tetragonal NiZnCuF6 in P42nm was studied in r2SCAN+U, where its gap slope with pressure equals 1.9 meV/GPa, its calculated gap slope with log volume equals -0.24 eV, its calculated least direct gap slope with log volume equals -0.29 eV, its log moment slope with log volume equals 0.05 and its hydrostatic bulk modulus equals 125 GPa.